First-principles data

When ZrZnAl2 (P4/mmm, No. 123) is calculated with DFT (LDA), the calculated E_gap is 0.00 eV.
When BiAlPAs (Cc, No. 9) is calculated with hybrid DFT (HSE06), the lowest optical phonon frequency at Γ (imaginary shown as negative) is 49.49 cm-1.
We ran DFT (r2SCAN) on Cr2Tl (I4/mmm, No. 139) and found that its length of lattice vector a is 3.053 Å, its lattice parameter c is 9.591 Å, its ρ is 11.46 g/cm3 and its nearest-neighbor distance averaged over all atoms is 2.552 Å.
We ran r2SCAN+rVV10 on TaPd2 (Immm, No. 71) (ε_biax = -2.25% in the (100) plane) and found that its N(E) within ~0.2 eV of EF is 0.534 states/eV per atom, its ⟨vF⟩ is 5.090 10⁵ m/s, its energy difference ΔE with respect to the unstrained lattice is 14.65 meV per atom and its avg. in-plane stress (+ = tension) is -6.088 GPa.
When Sc2InYN4 (P2/m, No. 10) is calculated with DFT (r2SCAN) (remark: doubtful: two programs disagree under PBEsol), the hole effective mass (harmonic mean over directions) is 0.445 m_e.
When Pd4AuIn (C2/m) (at 12 GPa) is calculated with TM, the cell volume per atom is 14.9 Å3/atom.
When InGa4As2Sb3 (Imm2, No. 44) (ε_biax = +2% in the (001) plane) is calculated with HISS, the calculated E_gap is 0.75 eV.
We ran MACE-MPA-0 (machine-learned potential) on Rb3ClI2 (P-3m1) (remark: without LO-TO splitting) and found that its highest-frequency Γ mode without LO–TO splitting is 128 cm-1.
We ran MACE-MPA-0 (machine-learned potential) on CdCu2O3 (Pmmn) and found that its E_f is -0.82 eV/atom.
When Ti3CrN4 (Pm-3m, No. 221) is calculated with DFT (PBEsol), the E_f is -1.58 eV/atom.
When Al4PAs2Sb (R3m, No. 160) ([0001] axis strained uniaxially by +1%) is calculated with GFN1-xTB (tight binding), the cell volume per atom is 22.4 Å3/atom.
When ordered Ta1.25Nb0.75Pt (I4mm, No. 107) is calculated with RPA@r2SCAN, the E_mix (ref. Nb2Pt and Ta2Pt, both P4/nmm) is -9.288 meV per atom.